CH3CH2I* dissociation to CH2CH2I* and H* on the Ru(0001) surface with 1.9 preadsorbed EtCp ligands per nm² (A = 1.59 nm²) was studied in harmonic transition-state theory on RPBE//rev-vdW-DF2 (remark: the saddle is mainly another motion than the bond's breaking; may be too fast, as any rise to the separated fragments isn't counted; a reactant or product has no intact minimum; further bonds break past the saddle), where its log10 of the forward rate constant in s⁻¹ (200 °C) equals 12.6, its log10 of the forward rate constant in s⁻¹ (300 °C) equals 12.6 and its log10 of the forward rate constant in s⁻¹ (400 °C) equals 12.7.

Within harmonic transition-state theory on rev-vdW-DF2, PFO* dissociation to PO* + F* at the (110) surface of molybdenum (remark: this method missed its lab check on barriers) is found to have a log10 of the forward rate constant in s⁻¹ (200 °C) of 6.8, a log10 of the forward rate constant in s⁻¹ (300 °C) of 7.9, a log10 of the forward rate constant in s⁻¹ (400 °C) of 8.7 and a log10 of the backward rate constant in s⁻¹ (300 °C, per site at unit coverages) of 1.0.